Simulation summary

Ca2CoTiO6 (space group P21/c) / r2SCAN+U / formation enthalpy -2.67 eV per atom
AcO(NO3) (space group Pmmn) / r2SCAN+SOC / hole-band spin splitting 0.00 meV / valence-band spin-splitting strength α_v 0.00 eV Å / conduction band spin-splitting energy 0.00 meV / spin-splitting coefficient α for conduction electrons 0.00 eV Å
Ca5CuIn4 (space group P4/mmm) / r²SCAN / minimum Ca–Cu interatomic distance 3.16 Å / minimum Ca–In interatomic distance 3.30 Å
BaNp4O12 (space group C2/m) / r²SCAN / minimum Np–O interatomic distance 1.89 Å / minimum Ba–O interatomic distance 2.84 Å